Calculated properties

## amorphous In-Ga-O with In:Ga = 3:1, O atom (bonded to 2 In and 1 Ga; 2.97 Å from the defect) at interstitial H (charge -1; as H on metal; nearest metals In at 1.8 Å, In at 2.0 Å, Ga at 2.8 Å, In at 3.0 Å and Ga at 3.7 Å)
DFT (r2SCAN) results
remark: such values missed their lab check; a learned potential made the glass; usually not the lowest form at this charge
electric quadrupole coupling constant C_Q of the O-17 nucleus: 5.74 MHz
quadrupolar asymmetry parameter ηQ: 0.06

## InGaZnO4 (amorphous, quench rate = 270 K/ps), O atom (bonded to 2 In and 3 Zn; to 1 In and 3 Zn without the defect; 1.83 Å from the defect) at interstitial H (charge -1; as a hydroxyl; nearest metals Zn at 2.2 Å, Zn at 2.3 Å, In at 2.5 Å, In at 2.6 Å and In at 2.7 Å)
DFT (r2SCAN) results
remark: such values missed their lab check; a learned potential made the glass; metals trap two of the electrons, and in HSE06 such forms are almost never as stable as charge +1; includes a lasting rearrangement of the glass
electric quadrupole coupling constant C_Q of the O-17 nucleus: -2.54 MHz
quadrupolar asymmetry parameter ηQ: 0.39

## gas-phase addition pathway from MoO2I2 + BH3 to MoH(O)(BH2O)I2
ωB97M-V//ωB97X-D3(BJ) results
κ_Eckart (highest TS, 100 °C): 1
κ_Eckart (highest TS, 200 °C): 1
κ_Eckart (highest TS, 300 °C): 1
κ_Eckart (highest TS, 400 °C): 1

## perovskite BaTiO3 with 2 Hf for Ti in 8 formula units, one quasi-random cell, stress-free, space group Cm, pseudocubic axes a ≤ b ≤ c
PBEsol on r²SCAN+rVV10 geometries results
remark: this method missed its lab check
ε∞,aa: 5.58
high-frequency relative permittivity ε∞ in the b direction: 5.58
electronic (ion-clamped) permittivity along c: 5.28